When monoclinic Au<sub>2</sub>Sn<sub>7</sub>Sr<sub>3</sub> (P2/m) is calculated with r2SCAN, the formation energy is -0.50 eV/atom. When orthorhombic Mo<sub>3</sub>VW (Cmcm) is calculated with r2SCAN, the formation energy is -0.09 eV/atom. We ran r2SCAN on orthorhombic ordered Sr<sub>0.4</sub>Ca<sub>0.6</sub> (Ibam) and found that its formation energy is 0.06 eV/atom. We ran r2SCAN on monoclinic ClGdO<sub>4</sub>S (P2<sub>1</sub>/c) and found that its formation energy is -2.36 eV/atom. When monoclinic C<sub>10</sub>H<sub>12</sub>N<sub>2</sub>O<sub>10</sub>Zn<sub>2</sub> (P2<sub>1</sub>/c) is calculated with r2SCAN+rVV10, the formation energy is -0.73 eV/atom. We ran r2SCAN on Ag2Nb3TeSe6 (Amm2) and found that its formation energy is -0.75 eV/atom. When CsInSn2F8 (P-1) is calculated with r2SCAN, the formation energy is -2.64 eV/atom. We ran r2SCAN on orthorhombic CaIrMgSn (Cmc2<sub>1</sub>) and found that its formation energy is -0.59 eV/atom. We ran r2SCAN on rhombohedral K<sub>2</sub>O<sub>12</sub>ScTe<sub>3</sub> (R-3m) and found that its formation energy is -1.58 eV/atom. We ran r2SCAN+rVV10 on monoclinic BaPu<sub>4</sub>S<sub>8</sub> (C2/m) and found that its formation energy is -1.96 eV/atom. We ran r2SCAN on orthorhombic Co<sub>3</sub>Pt<sub>5</sub> (Cmmm) and found that its formation energy is -0.13 eV/atom. When rhombohedral Ag<sub>2</sub>Br<sub>6</sub>InTl (R3) is calculated with r2SCAN+rVV10, the formation energy is -0.73 eV/atom. When SrIn5Ga (P4/mmm) is calculated with r2SCAN, the formation energy is -0.22 eV/atom. We ran r2SCAN on cubic CoSbTe (P2<sub>1</sub>3) and found that its formation energy is -0.14 eV/atom. When monoclinic Ca<sub>2</sub>O<sub>11</sub>P<sub>3</sub>V (P2<sub>1</sub>/c) is calculated with r2SCAN+U, the formation energy is -2.92 eV/atom. We ran r2SCAN on hexagonal As<sub>2</sub>FeSc<sub>6</sub> (P-62m) and found that its formation energy is -0.74 eV/atom.